Calculated properties

Al$_2$SnTe (No. 122); SevenNet-0 (machine-learned potential); heat of formation -0.11 eV atom⁻¹
Mn$_2$GeBr$_6$ (No. 12); rVV10; heat of formation -0.96 eV atom⁻¹
Mg$_3$Hf$_2$ (No. 166); r2SCAN meta-GGA; heat of formation 0.03 eV atom⁻¹
BaSrCuAsO (Pm); MACE-MPA-0 (machine-learned potential); heat of formation -1.46 eV atom⁻¹
TaV$_3$B$_4$ (No. 8); DFT (PBEsol); heat of formation -0.86 eV atom⁻¹
BeZn$_7$Te$_8$ (No. 38); MACE-MPA-0 (machine-learned potential); heat of formation -0.48 eV atom⁻¹
Ca$_2$Zn$_{11}$CuGe$_4$ (No. 139); HSE06 hybrid DFT; heat of formation -0.18 eV atom⁻¹
Mg$_2$Hg$_2$Te$_3$Se (No. 6); WC; heat of formation -0.56 eV atom⁻¹
Cd4Zn4Te3S5 (Cm); r2SCAN meta-GGA (remark: doubtful: it includes the strain energy of another functional's geometry); heat of formation -0.70 eV atom⁻¹
YScGa (No. 62); DFT-LDA (remark: doubtful: it includes the strain energy of another functional's geometry); heat of formation -0.49 eV atom⁻¹
Ba$_3$Pt$_7$Ga$_2$ (No. 12); r2SCAN meta-GGA; heat of formation -0.88 eV atom⁻¹
AlB$_2$N$_2$P (No. 156); DFT-LDA (remark: doubtful: it includes the strain energy of another functional's geometry); heat of formation -0.72 eV atom⁻¹
Ru$_6$Ta$_3$Mo$_3$Ni$_4$ (No. 42); r2SCAN+rVV10 (remark: doubtful: it includes the strain energy of another functional's geometry); heat of formation 0.00 eV atom⁻¹
SrCoO$_6$At (No. 149); r2SCAN meta-GGA; heat of formation -1.33 eV atom⁻¹
Ti6Nb3FeCo2 (Cmmm); r2SCAN meta-GGA (remark: doubtful); heat of formation -0.15 eV atom⁻¹
Cs2TaBr3ClI2 (Fmm2); DFT (PBEsol); heat of formation -1.41 eV atom⁻¹